A Sn-for-Sb substitution (Sn_Sb) in RbSb2 [C2/m] (lattice site 4i, frac. coords [0.1, 0, 0.61]) was studied in r²SCAN+rVV10 with HSE06 band edges, where its unpaired electrons (charge 0) equals 1 and its unpaired electrons (charge -1) equals 0.00.

Within r²SCAN with HSE06 band edges, a Ta-for-Al substitution (Ta_Al) in Al7BN8 [Cm] (Wyckoff site 4b, x = 0.34, y = 0.24, z = 0.17) is found to have a unpaired electrons (charge +2) of 0.00, a unpaired electrons (charge +1) of 1, a unpaired electrons (charge 0) of 0.00 and a unpaired electrons (charge -1) of 1.

A N-for-O substitution (N_O) in magnesium orthogermanate [Fd-3m] was studied in r²SCAN with HSE06 band edges, where its unpaired electrons (charge +1) equals 2, its unpaired electrons (charge 0) equals 1 and its unpaired electrons (charge -1) equals 0.00.

Within r²SCAN with HSE06 band edges, a Zn-on-Li antisite (Zn_Li) in Li3O6SbZn2 [C2/m] (Wyckoff position 4g (0, 0.33, 0)) (remark: further charges may be stable) is found to have a unpaired electrons (charge +1) of 0.00 and a unpaired electrons (charge 0) of 1.

Within r²SCAN with HSE06 band edges, O vacancy in Ca3SiO [Imma] (remark: further charges may be stable) is found to have a unpaired electrons (charge +1) of 1 and a unpaired electrons (charge 0) of 0.00.

An O monovacancy (V_O) in tin(IV) selenite [P21/c] (crystallographic site 4e, x/a = 0.28, y/b = 0.16, z/c = 0.2) was studied in r²SCAN with HSE06 band edges, where its unpaired electrons (charge +2) equals 0.00, its unpaired electrons (charge +1) equals 1, its unpaired electrons (charge 0) equals 0.00, its unpaired electrons (charge -1) equals 1 and its unpaired electrons (charge -2) equals 0.00.

An O monovacancy (V_O) in M'-yttrium tantalate (Wyckoff position 4g (0.27, 0.44, 0.99)) was studied in r²SCAN with HSE06 band edges, where its unpaired electrons (charge +2) equals 0.00, its unpaired electrons (charge +1) equals 1, its unpaired electrons (charge 0) equals 0.00, its unpaired electrons (charge -1) equals 1 and its unpaired electrons (charge -2) equals 0.00.

Within r²SCAN with HSE06 band edges, a C monovacancy (V_C) in Al2CS [I-42d] (remark: further charges may be stable) is found to have a unpaired electrons (charge +2) of 0.00, a unpaired electrons (charge +1) of 1 and a unpaired electrons (charge 0) of 0.00.

A Sn-for-In substitution (Sn_In) in AgInTe4Zn2 [I-42m] was studied in r²SCAN+rVV10 with HSE06 band edges, where its unpaired electrons (charge +1) equals 0.00, its unpaired electrons (charge 0) equals 1 and its unpaired electrons (charge -1) equals 0.00.

A F-for-O substitution (F_O) in O10Sc2Se3 [P21/c] (crystallographic site 4e, x/a = 0.23, y/b = 0.53, z/c = 0.48) was studied in r²SCAN with HSE06 band edges, where its unpaired electrons (charge +1) equals 0.00, its unpaired electrons (charge 0) equals 1 and its unpaired electrons (charge -1) equals 0.00.

An Y monovacancy (V_Y) in barium yttrium tantalate [Fm-3m] was studied in r²SCAN with HSE06 band edges (remark: The perfect crystal gains by a distortion that a defect or a carrier set off in another calculation, so it is probably unstable at 0 K, and these numbers are for the undistorted form), where its unpaired electrons (charge +3) equals 0.00, its unpaired electrons (charge +2) equals 1, its unpaired electrons (charge +1) equals 0.00 and its unpaired electrons (charge -3) equals 0.00.

Within r²SCAN+rVV10 with HSE06 band edges, Cr on Cu's site in stannite Cu2HgSiTe4 [I-42m] (remark: further charges may be stable) is found to have a unpaired electrons (charge +1) of 4 and a unpaired electrons (charge 0) of 5.

Zn on Ga's site in α-Ga2O3 [R-3c] was studied in r²SCAN with HSE06 band edges, where its unpaired electrons (charge +1) equals 2, its unpaired electrons (charge 0) equals 1 and its unpaired electrons (charge -1) equals 0.00.

Within r²SCAN with HSE06 band edges, an Al-for-Mg substitution (Al_Mg) in B3FMg5O9 [Pnma] (4c site (0.08, 0.25, 0.0)) is found to have a unpaired electrons (charge +1) of 0.00, a unpaired electrons (charge 0) of 1 and a unpaired electrons (charge -1) of 0.00.

An O monovacancy (V_O) in Bi2O4Sr [C2/m] (lattice site 4i, frac. coords [0.33, 0, 0.58]) was studied in r²SCAN+rVV10 with HSE06 band edges (remark: further charges may be stable), where its unpaired electrons (charge +2) equals 0.00, its unpaired electrons (charge +1) equals 1 and its unpaired electrons (charge 0) equals 0.00.

A Cr-for-Mo substitution (Cr_Mo) in molybdenite (molybdenum disulfide) [P63/mmc] was studied in r²SCAN+rVV10 with HSE06 band edges, where its unpaired electrons (charge 0) equals 0.00 and its unpaired electrons (charge -1) equals 1.